DFT results

hydroxylated m-HfO2(-111) with 2.3 terminal and 2.3 bridging OH groups per nm², band of the O-H stretch of weakly hydrogen-bonded OH bonded to Al and Hf (one mode per cell) at the reacting site after the step O-H* + AlEt3 → O-AlEt2* + C2H6, 1.3 nm² surface cell by rev-vdW-DF2 (remark: such values missed their lab check in r2SCAN+rVV10; the product may have lower forms) => band position (harmonic approximation) 3587 1/cm
α-cristobalite SiO2(101) with 4.9 single silanols per nm², band of the bend of OH bonded to Si (mixed with the Si-O stretch of OH bonded to Si; motion of the slab's own bonds; 3 modes per cell) at the reacting site before the step O-H* + Si(nPr)(OMe)3 → O-Si(nPr)(OMe)2* + MeOH, 1.6 nm² cell by r2SCAN+rVV10 (remark: such values missed their lab check in r2SCAN+rVV10) => intensity-weighted mean harmonic frequency 984 1/cm
adsorbate-free Ir(111), band of the rock of CH3 bonded to N (the highest in wavenumber of 3 such; one mode per cell) at the reacting site before the step SiMe3* → SiMe2* + Me* (earlier: SiMe3(NMe2) dissociates at its bond to NMe2), 1.0 nm² surface cell by PBEsol (remark: such values missed their lab check in r2SCAN+rVV10) => band position (harmonic approximation) 1142 1/cm
hydroxyl-covered (0001) facet of hexagonal-phase La2O3 (10.0 OH/nm²), band of the Mo-O stretch of O bonded to three La and Mo (mixed with the symmetric La-O stretch of O bonded to three La and Mo; one mode per cell) at the reacting site after the step O-H* + MoO2Cl2 → O-MoO2Cl* + HCl, 1.2 nm² surface cell by r2SCAN+rVV10 (remark: such values missed their lab check in r2SCAN+rVV10; one of several forms of this termination; the product may have lower forms) => band position (harmonic approximation) 740 1/cm, harmonic vibrational frequency upon H-to-D isotopic substitution 744 1/cm
β-Si3N4(0001) functionalized with OH at 6.0/nm² and NH at 6.0/nm², band of the bend of NH bonded to two Si (mixed with the antisymmetric Si-N stretch of NH bonded to two Si; one mode per cell) at the reacting site after the step O-H* + SiMe3(NMe2) → O-SiMe3* + HNMe2, 1.5 nm² surface cell by rev-vdW-DF2 (remark: such values missed their lab check in r2SCAN+rVV10; the product may have lower forms) => band position (harmonic approximation) 1155 1/cm
adsorbate-free Mo(110), band of the in-plane vibration of H bonded to three Mo (mixed with the up-and-down vibration of H bonded to three Mo; the lower in wavenumber of 2 such; one mode per cell) at the reacting site after the step Et* → CH2=CH2* + H* (earlier: Et is adsorbed alone), 1.1 nm² surface cell by r2SCAN+rVV10 (remark: such values missed their lab check in r2SCAN+rVV10; the product may have lower forms) => band position (harmonic approximation) 815 1/cm, harmonic vibrational frequency upon H-to-D isotopic substitution 578 1/cm
2×1-reconstructed (100) face of silicon with one hydrogen atom chemisorbed on every dimer atom, band of the C-C stretch of CH3 bonded to C (mixed with the N-C stretch of CH2 bonded to C and N; the 3rd highest in wavenumber of 3 such; 2 modes per cell) at the reacting site after the step Si-H* + Hf(NEtMe)4 → Si-Hf(NEtMe)3* + HNEtMe, 1.2 nm² surface cell by PBEsol (remark: the product may have lower forms) => intensity-weighted mean harmonic frequency 883 1/cm
(NH2 + H)/GaN(10-10) at full coverage (one NH2 atop each surface Ga, one H atop each surface N), band of the rock of NH2 bonded to Ga (one mode per cell) at the reacting site after the step N-H* + SiMe3(NMe2) → N-SiMe3* + HNMe2, 1.0 nm² surface cell by r2SCAN+rVV10 (remark: the product may have lower forms) => band position (harmonic approximation) 875 1/cm, harmonic vibrational frequency upon H-to-D isotopic substitution 643 1/cm
bare Rh(111), band of the symmetric Ru-C stretch of CH bonded to two C and Ru (one mode per cell) at the reacting site after the step RuCp2 → Ru(C5H5)* + C5H5*, 1.0 nm² cell by r2SCAN+rVV10 (remark: such values missed their lab check in r2SCAN+rVV10; the product may have lower forms) => band position (harmonic approximation) 313 1/cm, harmonic vibrational frequency upon H-to-D isotopic substitution 302 1/cm
adsorbate-free Ru(0001), band of the rock of CH3 bonded to O (2 modes per cell) at the reacting site before the step OMe* → H2C=O* + H* (earlier: OMe is adsorbed alone), 1.0 nm² surface cell by r2SCAN+rVV10 (remark: such values missed their lab check in r2SCAN+rVV10) => intensity-weighted mean harmonic frequency 1155 1/cm, harmonic vibrational frequency upon H-to-D isotopic substitution 900 1/cm
adsorbate-free Ge(100) with tilted dimers in a p(2×2) arrangement, band of the skeletal bend at N bonded to two C, Ge and Hf (mixed with the Ge-N stretch of N bonded to two C, Ge and Hf; skeletal bend at Hf bonded to two Ge and three N; one mode per cell) at the reacting site after the step Hf(NMe2)4 → Hf(NMe2)3* + NMe2*, 1.3 nm² surface cell by r2SCAN+rVV10 (remark: the product may have lower forms) => band position (harmonic approximation) 460 1/cm, harmonic vibrational frequency upon H-to-D isotopic substitution 407 1/cm
amorphous InGaZnO4 with 6.9 OH per nm², band of the Al-O stretch of O bonded to Al and two Zn (mixed with the skeletal bend at Zn bonded to four O; one mode per cell) at the reacting site before the step O-H* + O-AlCl2* → (O)2AlCl* + HCl (earlier: AlCl3 monomer binds at O-H and loses Cl as HCl), 1.2 nm² cell by rev-vdW-DF2 (remark: such values missed their lab check in r2SCAN+rVV10; one small patch, and a learned potential made the glass; other bonds also changed, which the equation doesn't show) => band position (harmonic approximation) 809 1/cm
adsorbate-free Al(111), band of the bend of CH bonded to two C (mixed with the C-C stretch of CH bonded to two C; the 4th highest in wavenumber of 6 such; one mode per cell) at the reacting site after the step RuCp2 → Ru(C5H5)* + C5H5*, 1.1 nm² surface cell by r2SCAN+rVV10 (remark: such values missed their lab check in r2SCAN+rVV10; the product may have lower forms) => band position (harmonic approximation) 1002 1/cm, harmonic vibrational frequency upon H-to-D isotopic substitution 770 1/cm
Y2O3(111) (bixbyite, hydroxylated, 3.1 bridging OH/nm²), band of the skeletal bend at Mo bonded to Cl and three O (mixed with the skeletal bend at Y bonded to six O; Y-O stretch of O bonded to Mo and Y; 2 modes per cell) at the reacting site after the step O-H* + MoO2Cl2 → O-MoO2Cl* + HCl, 1.9 nm² surface cell by r2SCAN+rVV10 (remark: such values missed their lab check in r2SCAN+rVV10; the product may have lower forms) => intensity-weighted mean harmonic frequency 331 1/cm, harmonic vibrational frequency upon H-to-D isotopic substitution 330 1/cm
ordered Hf0.5Zr0.5O2 in Pc, C(O)–Y(Hf) pair, polar orthorhombic phase, Hf and Zr in alternate (001) planes, charge +1, at a 3-fold site of O, C1 symmetry, local vibrational mode: the only one by HSE06 at r2SCAN's lattice (remark: its lab check passed, but had no case like this) => harmonic wavenumber ν̃ 978 1/cm
α-alumina in R-3c, C(Al)–La(Al) pair, charge -1, C1 symmetry, local vibrational mode: the highest of 2 by RPBE at r2SCAN's lattice (remark: its lab check passed, but had no case like this) => harmonic wavenumber ν̃ 1082 1/cm
zinc blende Si0.5Ge0.5, P(Ge)–O(i) pair, an ordered alloy, charge -1, C2v symmetry, local vibrational mode: the 2nd highest of 8 by r2SCAN => harmonic wavenumber ν̃ 575 1/cm, harmonic vibrational frequency (64-site supercell, single k-point) 574 1/cm, harmonic LVM frequency with the defect's ¹⁶O replaced by ¹⁸O 559 1/cm
4H-SiC in P63mc, vacancy of Si next to interstitial F, 4H polytype, charge -3, Cs symmetry, local vibrational mode: the only one, mainly a stretch of C-F by PBEsol at r2SCAN's lattice (remark: may lie within the host's longitudinal optical band) => harmonic wavenumber ν̃ 992 1/cm
m-zirconia, Ca(Zr)–N(O) pair, charge +3, at a 3-fold site of O, C1 symmetry, local vibrational mode: the 3rd highest of 3 by r2SCAN (remark: its lab check passed, but had no case like this; the structure may be metastable in r2SCAN) => harmonic wavenumber ν̃ 892 1/cm, localised-mode wavenumber in the harmonic approximation for ¹⁵N rather than ¹⁴N on the defect's N site 888 1/cm
alpha-beryllium oxide, F(O)–H(i) pair, charge 0, Cs symmetry, local vibrational mode: the 3rd highest of 3, a bend or wag of H across its bonds to Be and Be by PBEsol at r2SCAN's lattice => harmonic wavenumber ν̃ 1220 1/cm
2H-WS2 in P63/mmc, N on S's site next to Ta on W's site, 2H polytype, at the measured lattice, charge -1, Cs symmetry, local vibrational mode: the 3rd highest of 4 by r2SCAN => harmonic wavenumber ν̃ 573 1/cm, localised-mode wavenumber in the harmonic approximation for ¹⁵N rather than ¹⁴N on the defect's N site 554 1/cm
zinc blende gallium arsenide in F-43m, B(Ga)–Cu(Ga) pair, charge -1, Cs symmetry, local vibrational mode: the highest of 3 by PBEsol at r2SCAN's lattice => harmonic vibrational frequency (64-site supercell, single k-point) 536 1/cm
2H-WSe2 in P63/mmc, Nb on W's site next to O on Se's site, 2H polytype, at the measured lattice, charge -1, Cs symmetry, local vibrational mode: the 2nd highest of 5 by RPBE => harmonic wavenumber ν̃ 477 1/cm
bare Co(0001), band of the Mo-O stretch of O bonded to two Co and Mo (one mode per cell) at the reacting site after the step MoO2Cl2 → MoO2Cl* + Cl*, 0.8 nm² cell by PBEsol (remark: such values missed their lab check in r2SCAN+rVV10; the product may have lower forms) => band position (harmonic approximation) 647 1/cm
zinc-blende ZnS(110), with one H2S for each top Zn, a third of them split into SH and H, band of the wag of SH2 bonded to Zn (the 3rd highest in wavenumber of 3 such; one mode per cell) at the reacting site after the step S-H* + MoO2Cl2 → S-MoO2Cl* + HCl, 1.2 nm² cell by PBEsol (remark: the product may have lower forms) => band position (harmonic approximation) 532 1/cm